DFT results

The Mn 2p XPS peak of MnSe (P6_3mc) (reference: ferromagnetic MnP, in space group 62) was studied in r2SCAN meta-GGA, where its E_B measured from E_VBM equals 639.35 eV, its binding energy shift ΔE_B equals 0.65 eV, its initial-state BE shift equals -1.39 eV and its core-level shift due to final-state effects equals 2.03 eV.